{"formula": "TaNbMoWSe8", "sg": "Pm", "xc": "GFN1-xTB (tight binding)", "remark": "doubtful: it relaxed to a cell whose proportions differ from the given one's by over 8%", "calculated band gap [eV]": 0.00}
{"formula": "Sc4CuAg3O8", "sg": "Imm2", "xc": "DFT (PBEsol)", "formation energy [eV/atom]": -2.35}
{"formula": "monoclinic Ni₆PdFe₂", "sg": "#12", "xc": "MACE-MPA-0 (machine-learned potential)", "lowest optical phonon at the zone centre (negative if imaginary) [cm⁻¹]": 111.6}
{"formula": "BaCa4Mg", "sg": "P4/mmm", "case": "Sn substituting for Mg, 1 in 4", "xc": "r2SCAN-L", "density of states within about 0.4 eV of the Fermi level [states/eV per atom]": 1.115}
{"formula": "KInW2O8", "sg": "P-3m1", "case": "neutral He interstitial, 36-atom cell", "xc": "DD-r2SCANH", "calculated widest gap near the Fermi level [eV]": 8.538, "calculated gap between filled and empty levels [eV]": 8.538}
{"formula": "tetragonal HfGe₂BiO₈", "sg": "#119", "case": "(100) slab, 3.4 Å thick", "xc": "SevenNet-0 (machine-learned potential)", "surface energy [J/m2]": 0.60}
{"formula": "Tl6AsPO8", "sg": "P3", "xc": "DFT-LDA", "remark": "doubtful: it includes the strain energy of another functional's geometry", "formation energy [eV/atom]": -1.38}
{"formula": "Sr3ZnIn", "sg": "Cmcm", "case": "(001) surface, 5.6 Å film", "xc": "r2SCAN+D3(BJ)-ATM+SOC", "work function [eV]": 2.75}
{"formula": "orthorhombic Ti₃Ta₅C₈", "sg": "#21", "case": "point defect V_Ti× (site 2 of 2), 32-atom simulation cell", "xc": "r2SCAN meta-GGA", "density of states within about 0.4 eV of the Fermi level [states/eV per atom]": 0.237}
{"formula": "monoclinic Al₃In₄Sb₇", "sg": "#8", "xc": "HSE06 hybrid DFT", "calculated widest gap near the Fermi level [eV]": 1.076, "calculated gap between filled and empty levels [eV]": 1.076}
{"formula": "orthorhombic Ga₈PAs₇", "sg": "#42", "case": "point defect As_Ga× (site 2 of 4), 32-atom simulation cell", "xc": "rSCAN", "calculated widest gap near the Fermi level [eV]": 0.265, "calculated gap between filled and empty levels [eV]": 0.265}
{"formula": "orthorhombic Sc₃P₂", "sg": "#62", "case": "point defect Sb_P (7-fold site), substitution level 1/16", "xc": "r2SCAN+D3(BJ)-ATM+SOC", "density of states within about 0.4 eV of the Fermi level [states/eV per atom]": 0.688}
{"formula": "orthorhombic Bi₃PtBa", "sg": "#31", "xc": "r2SCAN meta-GGA", "density of states within about 0.2 eV of the Fermi level [states/eV per atom]": 0.458}
{"formula": "hexagonal Co₅W", "sg": "#189", "case": "(101̄0) slab, 15.1 Å thick", "xc": "r2SCAN meta-GGA", "density of states within about 0.2 eV of the Fermi level [states/eV per atom]": 0.985, "spin polarisation near the Fermi level [%]": -33.65, "largest spin moment on one atom [μB]": 1.865}
{"formula": "tetragonal Al₄PdPt₃Ca₂", "sg": "#115", "case": "point defect V_Pt× (5-fold site), 30-atom simulation cell", "xc": "r2SCAN meta-GGA", "mean outward shift of the defect site's first shell of neighbours [Å]": 0.023, "largest shift of a host atom [Å]": 0.083}
{"formula": "trigonal Ga₂Pt₂CaBa", "sg": "#164", "case": "point defect Mg_Ca, substitution level 1/4", "xc": "DFT (PBEsol)", "density of states within about 0.4 eV of the Fermi level [states/eV per atom]": 0.580}